Computed values

Cu5 Rh1 (Cmmm, no. 65) was studied in DFT (LDA), where its density of electronic states g(E) within roughly 0.2 eV on either side of the Fermi level equals 0.473 states/eV per atom. Within DFT-PBEsol, Cu2 Hf5 Rh4 Zr1 (I4/mmm, no. 139) is found to have a ΔHf of -0.6 eV per atom.